Calculated properties

Calculations on Be_Si in α-quartz silicon dioxide (charge -1, spin 1/2, about C1 symmetry, nucleus: Si with 4 O at 1.61 to 1.63 Å, 3.51 Å from the atom with the most spin) with PBEsol on HSE06 geometries (remark: the isotropic part lacks core polarization) yield an isotropic hyperfine constant a(²⁹Si) of 14.2 MHz and a silicon-29 dipolar hyperfine coupling constant (A∥ − A_iso)/2 of -1.49 MHz.

With HSE06, we obtain for the Oᵢ–Al_Si center in 4H-carborundum [P6₃mc] (4H polytype, charge 0, spin 1/2, on the quasi-cubic site of Si, about Cs symmetry, nucleus: C with 4 Si at 1.86 to 1.90 Å, 2.84 Å from the atom with the most spin, mean of 2 alike) a ¹³C Fermi contact term a of 18.5 MHz, a b(¹³C) (where A∥ = a + 2b) of 3.94 MHz, a Voronoi spin population of the atom of 0.036 electrons, a local s-channel spin population (PAW-sphere projection) of 0.003 electrons and a site-projected net spin of p character (PAW sphere) of 0.019 electrons.

With LAK on r2SCAN geometries, we obtain for an O atom (bonded to 3 In; 2.92 Å from the defect) at an O vacancy holding one H (charge -1; as H on metal; the missing O was bonded to 3 In and 1 Zn; nearest metals In at 1.7 Å, Zn at 2.1 Å, In at 2.5 Å, In at 2.6 Å and In at 3.4 Å) in a-InGaZnO (In:Ga:Zn = 5:1:3) (remark: such values missed their lab check; a learned potential made the glass; it may ionize in a larger cell; metals trap two of the electrons, and in HSE06 such forms are almost never as stable as charge +1) a ¹⁷O C_Q of 4.25 MHz.

Calculations on the reaction Si-Si + HF → Si-F + H-Si of one molecule with one Si-Si bond in a-SiO_x with x = 1.5 (simulation cell: Si₄₄O₆₆) (at one 2.33 Å bond picked for a low transition state, with the attacked Si bonded to 2 O and 2 Si, and the leaving Si to 2 O and 2 Si at angles of 101°, 111° and 122° to the bond, with the molecule beside it, before it reacts) with r2SCAN+rVV10 (remark: the glass is a bond-switching model) yield a QTAIM charge of the attacked Si center of 1.73 e, a Bader charge of the leaving silicon of 1.52 e, a partial charge (Bader) on the molecule's F of -0.79 e and a net Bader charge on the transferring H of 0.75 e.

Calculations on anatase TiO2 with 2 Sc for Ti and 1 W for Ti in 8 formula units (lowest arrangement found, stress-free, space group Cm, the ideal anatase cell's axes a ≤ b, single domain at 0 K and fixed strain) with r2SCAN+rVV10 with PBEsol's Born charges and ε∞ (remark: this method missed its lab check; functionals disagree on whether it's polar; the cell is polar, so this may be a frozen ferroelectric's response) yield a dielectric constant along a between fields of ±1 MV/cm of 77.9, a field-induced polarization along a at 1 MV/cm of 6.81 μC/cm2 and an energy-storage density W at E = 1 MV/cm (E ∥ a) of 2.53 J/cm³.

Calculations on the Hᵢ–Fᵢ center in cubic indium sesquioxide (charge 0, atom: F with 3 In at 2.14 to 2.43 Å and 5 O at 2.45 to 2.72 Å, part of the defect) with PBEsol ΔSCF on r2SCAN geometries (remark: such values missed their lab check, which had only other elements) yield a F 1s XPS chemical shift vs. F on the O site (q = +1) of -1.49 eV.

With harmonic transition-state theory on rev-vdW-DF2, we obtain for decomposition of adsorbed Al(CH₃)₂ to adsorbed Al(CH₃) and adsorbed CH₃ on Al-terminated θ-CuAl₂(001) (remark: this method missed its lab check on barriers) a log10 k_fwd (s⁻¹) at 200 °C of 12.0, a log10 k_fwd (s⁻¹) at 300 °C of 12.1, a log10 k_fwd (s⁻¹) at 400 °C of 12.2 and a log10 of the reverse rate constant in s⁻¹ at 300 °C, per site at unit coverages of 9.2.

With RPBE//rev-vdW-DF2, we obtain for SiCl on Si-terminated tetragonal MoSi₂(112) with 12.1 preadsorbed O atoms per nm² (1.24 nm² cell) (remark: the same calculation in rev-vdW-DF2 missed its lab check on clean surfaces; the surface itself rearranges; the layer rearranges into a lower form than its reference; may include a further rebuilding of the surface) a formation energy referenced to gas-phase SiH₄, HCl and H₂ of 0.30 eV and an adsorption energy relative to that on the clean surface (positive = destabilized) of 0.92 eV.

Calculations on the reaction AsHC(CH3)3* → AsH2* + CH2C(CH3)2(g) (β-hydride elimination; the group's β H atom goes to the As atom that bore the alkyl) at the two atoms of one dimer (Ge-AsHC(CH3)3 and Ge-H) on otherwise hydrogen-terminated Si(001) 2x1 surface whose outermost substrate layer is Ge (2.36 nm² cell) with rev-vdW-DF2//r2SCAN+rVV10 (remark: not checked against measurements) yield a ΔE to the non-interacting products (reaction energy) of 1.08 eV, an energy change of reaction up to the adsorbed products of 0.90 eV and a desorption energy of the gaseous product of 0.17 eV.

Calculations on PrAlO₃ crystallized in a perovskite lattice (stress-free, space group R-3c, pseudocubic axes a ≤ b ≤ c) with PBEsol yield an a of 3.762 Å, a unit cell parameter b of 3.763 Å, a lattice parameter c of 3.763 Å and a volume per f.u. of 53.25 Å3.

With transition-state theory on ωB97M-V//PBE0-D3(BJ) with Lindemann falloff, we obtain for the gas-phase reaction Al(C2H5)2(EtCp) → AlH(C2H5)(EtCp) + C2H4 (remark: this method missed its lab check on main-group rates) a log₁₀ of the unimolecular rate constant k_uni (s⁻¹) at 300 °C in 100 Pa of N₂ of -2.2.

Calculations on Ca and V co-doped wurtzite AlN (33.3% and 16.7% of cation sites, respectively) (stress-free, one quasi-random Al24Ca16V8N48 cell, single domain) with HSE06 (remark: not checked against measurements) yield an e33 of 0.91 C/m2, an e31 of -0.56 C/m2, an e15 of -0.21 C/m2 and an e31,f piezoelectric coefficient of a substrate-clamped film of -0.93 C/m2.

Calculations on the gas-phase dissociation SnMe3(O2CH) → SnMe2(O2CH) + CH3 with ωB97M-V//ωB97X-D3(BJ) (remark: not checked against measurements) yield a ΔE_diss(0 K) of 3.00 eV.

With ωB97M-V//ωB97X-D3(BJ), we obtain for ion-pair production in the gas phase (e + GeFI₂ → GeFI⁺ + I⁻ + e) (remark: not checked against measurements) a thermodynamic energy threshold E_thr at 0 K of 7.06 eV.

Calculations on a surface Mg atom (bonded to 3 O, and to F of the adsorbate; 0.6 Å above the adsorbate-free surface's top heavy atom) beside reacted F2 (split into 2 × F (on Mg)) on bare MgO(100) (coverage 0.71 per nm²) with r2SCAN+rVV10 (remark: other products may be lower) yield a Mg-O bond length (min) of 2.00 Å, a distance from Mg to its farthest bonded O neighbor of 2.13 Å and a Mg–F(ads) bond length of 2.01 Å.

Calculations on Pb5 Sc6 [Ibam] (r2SCAN structure, axes c < a < b) with r2SCAN with spin–orbit coupling yield a Sharvin conductance per unit area through the (111) plane of 0.118 ×10¹⁵ S/m².